Simulation summary

Formula & Symmetry & Case & Theory & Remark & Result \\
\hline
Cd4Cu2S5O & C2/m & 7.5 GPa & v2-sregTM & - & electronic DOS in a window of about ±0.4 eV centered on the Fermi energy 0.198 states/eV per atom \\
HfScIr2 & Fm-3m & - & DFT-LDA & - & electronic DOS in a window of about ±0.4 eV centered on the Fermi energy 0.705 states/eV per atom \\
V2Pt2Se5Te3 & P3m1 & spins alternating (0001) planes & mBEEF & - & electronic DOS in a window of about ±0.4 eV centered on the Fermi energy 0.510 states/eV per atom; maximum site-projected spin moment 1.959 μB \\
TaNb & I41/amd & - & DFT-LDA & - & electronic DOS in a window of about ±0.4 eV centered on the Fermi energy 1.421 states/eV per atom \\
SbTeSe4 & P2/m & - & DFT-LDA & - & electronic DOS in a window of about ±0.4 eV centered on the Fermi energy 0.356 states/eV per atom \\
Mg2Sn5S5Se2 & R3m & - & MS2 & - & electronic DOS in a window of about ±0.4 eV centered on the Fermi energy 0.063 states/eV per atom \\
HfZrV6Ge4 & Amm2 & +1.2% isotropic strain within the (001) plane & HSE06 hybrid DFT & doubtful: the average over energy may be far from the value at the Fermi level itself, and can even change the other way & electronic DOS in a window of about ±0.4 eV centered on the Fermi energy 0.304 states/eV per atom \\
Ga2In2B2AsSb5 & Pmm2 & at 4.5 GPa & WC & - & electronic DOS in a window of about ±0.4 eV centered on the Fermi energy 0.069 states/eV per atom \\
CrPt2Cd & P4/mmm & - & HSE06 hybrid DFT & doubtful: the run may have ended in a false, metastable or unconverged electronic or spin state & electronic DOS in a window of about ±0.4 eV centered on the Fermi energy 0.498 states/eV per atom; maximum site-projected spin moment 3.313 μB \\
Ba3ScRu2O9 & P-3m1 & - & r2SCAN meta-GGA & - & electronic DOS in a window of about ±0.4 eV centered on the Fermi energy 0.467 states/eV per atom; maximum site-projected spin moment 1.513 μB \\
Sc4CuAuAg6 & I4mm & - & HSE06 hybrid DFT & - & electronic DOS in a window of about ±0.4 eV centered on the Fermi energy 0.294 states/eV per atom \\
Zr3W3C5 & Cm & - & GGA-PBEsol & - & electronic DOS in a window of about ±0.4 eV centered on the Fermi energy 0.366 states/eV per atom \\